1. K3Tl3PtO8 (space group R-3m, no. 166): r2SCAN meta-GGA single-crystal elastic constant C11 157 GPa, single-crystal elastic constant C12 77.2 GPa, single-crystal elastic constant C13 40.5 GPa, single-crystal elastic constant C33 110 GPa, single-crystal elastic constant C44 27.7 GPa, single-crystal elastic constant C14 0.1 GPa
2. CoFe3(PO4)4 (space group Pm, no. 6): r²SCAN+U single-crystal elastic constant C46 -1.7 GPa
3. MnFe4Ga (space group P-1, no. 2): r2SCAN meta-GGA single-crystal elastic constant C24 3.3 GPa, single-crystal elastic constant C25 3.4 GPa, single-crystal elastic constant C26 43.5 GPa, single-crystal elastic constant C34 -4.8 GPa, single-crystal elastic constant C35 -45.6 GPa, single-crystal elastic constant C36 -12.9 GPa
4. Ag3AuS2 (space group R32, no. 155): r2SCAN meta-GGA single-crystal elastic constant C11 65.9 GPa, single-crystal elastic constant C12 51.1 GPa, single-crystal elastic constant C13 34.6 GPa, single-crystal elastic constant C33 59.4 GPa, single-crystal elastic constant C44 1.8 GPa, single-crystal elastic constant C14 -1.3 GPa
5. Sc4TiAs5 (space group I4/m): r2SCAN meta-GGA single-crystal elastic constant C16 19.6 GPa
6. Na6Pb3P4S16 (space group R3m, no. 160): r2SCAN meta-GGA single-crystal elastic constant C11 46.5 GPa, single-crystal elastic constant C12 17.6 GPa, single-crystal elastic constant C13 13.7 GPa, single-crystal elastic constant C33 41.3 GPa, single-crystal elastic constant C44 13.5 GPa, single-crystal elastic constant C14 -1.9 GPa
7. suanite (dimagnesium diborate): r2SCAN meta-GGA single-crystal elastic constant C46 -4.3 GPa
8. wurtzite zinc monoselenide (space group P6_3mc, no. 186): r2SCAN meta-GGA single-crystal elastic constant C11 107 GPa, single-crystal elastic constant C12 49.0 GPa, single-crystal elastic constant C13 36.5 GPa, single-crystal elastic constant C33 127 GPa, single-crystal elastic constant C44 24.7 GPa
9. SrYCuTe3 (space group Cmcm): r²SCAN+rVV10 single-crystal elastic constant C44 0.5 GPa, single-crystal elastic constant C55 25.3 GPa, single-crystal elastic constant C66 34.7 GPa
10. C17H17NO (space group P21): r²SCAN+rVV10 single-crystal elastic constant C11 17.5 GPa, single-crystal elastic constant C12 8.9 GPa, single-crystal elastic constant C13 9.9 GPa, single-crystal elastic constant C22 21.2 GPa, single-crystal elastic constant C23 9.5 GPa, single-crystal elastic constant C33 16.8 GPa
11. Ba2LaNbO6 (space group C2/m): r2SCAN meta-GGA single-crystal elastic constant C11 213 GPa, single-crystal elastic constant C12 71.9 GPa, single-crystal elastic constant C13 99.7 GPa, single-crystal elastic constant C22 200 GPa, single-crystal elastic constant C23 106 GPa, single-crystal elastic constant C33 204 GPa
12. CaScSn2 (space group Amm2, no. 38): r2SCAN meta-GGA single-crystal elastic constant C11 104 GPa, single-crystal elastic constant C12 44.2 GPa, single-crystal elastic constant C13 24.4 GPa, single-crystal elastic constant C22 97.0 GPa, single-crystal elastic constant C23 28.4 GPa, single-crystal elastic constant C33 108 GPa
13. Ca2PtZn (space group Amm2, no. 38): r2SCAN meta-GGA single-crystal elastic constant C44 25.0 GPa, single-crystal elastic constant C55 25.0 GPa, single-crystal elastic constant C66 25.8 GPa
14. C16H10Br2F4N6O2 (space group P-1, no. 2): r²SCAN+rVV10 single-crystal elastic constant C24 3.5 GPa, single-crystal elastic constant C25 -0.7 GPa, single-crystal elastic constant C26 -3.3 GPa, single-crystal elastic constant C34 1.4 GPa, single-crystal elastic constant C35 -9.1 GPa, single-crystal elastic constant C36 0.3 GPa
15. FeV2O6 (space group C2/m, no. 12): r²SCAN+U single-crystal elastic constant C11 125 GPa, single-crystal elastic constant C12 76.0 GPa, single-crystal elastic constant C13 28.8 GPa, single-crystal elastic constant C22 227 GPa, single-crystal elastic constant C23 65.4 GPa, single-crystal elastic constant C33 89.2 GPa
16. Pd2Ag2Zn (space group I4/mmm, no. 139): r2SCAN meta-GGA single-crystal elastic constant C11 189 GPa, single-crystal elastic constant C12 91.4 GPa, single-crystal elastic constant C13 122 GPa, single-crystal elastic constant C33 156 GPa, single-crystal elastic constant C44 67.8 GPa, single-crystal elastic constant C66 48.1 GPa